First-principles data

Compound	Space group	System	Theory	Best power factor with holes, as a mean over directions, by a model fitted to full matrix elements [μW/(cm K²)]
CoAu₂AlO₄	P3̄m1	carriers: holes	a model fitted to full electron-phonon transport (PBEsol, on bands fitted to HSE06's, with spin-orbit coupling)	89
Bi₂OS₂	P4/nmm	carriers: holes	a model fitted to full electron-phonon transport (PBEsol, on bands fitted to HSE06's, with spin-orbit coupling)	21
half-Heusler ZrPtSn	-	carriers: holes	a model fitted to full electron-phonon transport (PBEsol, on bands fitted to HSE06's, with spin-orbit coupling)	31
ZrRhAs	F-43m	carriers: holes	a model fitted to full electron-phonon transport (PBEsol, on bands fitted to HSE06's, with spin-orbit coupling)	22
SiAs4S8	I-4	carriers: holes	a model fitted to full electron-phonon transport (PBEsol, on bands fitted to HSE06's, with spin-orbit coupling)	2.8
Sc₂TiO₅	Cmcm	carriers: holes	a model fitted to full electron-phonon transport (PBEsol, on bands fitted to HSE06's)	7.4
WMoSe4	P-6m2	carriers: holes	a model fitted to full electron-phonon transport (PBEsol, on bands fitted to HSE06's)	28
chalcopyrite CuBS₂	-	carriers: holes	a model fitted to full electron-phonon transport (PBEsol, on bands fitted to HSE06's, with spin-orbit coupling)	30